- α-Al2O3 (#167), C(O)-Cl(O) associate, charge state 0, total spin 1/2, approximate point group C1: PBEsol on HSE06 geometries combined contribution of all aluminum atoms to the net spin magnetisation 0.10 electrons, combined contribution of all carbon atoms to the net spin magnetisation 0.69 electrons, combined contribution of all chlorine atoms to the net spin magnetisation 0.07 electrons, combined contribution of all oxygen atoms to the net spin magnetisation 0.14 electrons
- wurtzite AlN (#186), Ti(Al)-H(i) associate, charge state -2, S = 1, approximately Cs symmetry: HSE06 combined contribution of all aluminum atoms to the net spin magnetisation 0.16 electrons, combined contribution of all hydrogen atoms to the net spin magnetisation 0.10 electrons, combined contribution of all nitrogen atoms to the net spin magnetisation 0.23 electrons, combined contribution of all titanium atoms to the net spin magnetisation 1.51 electrons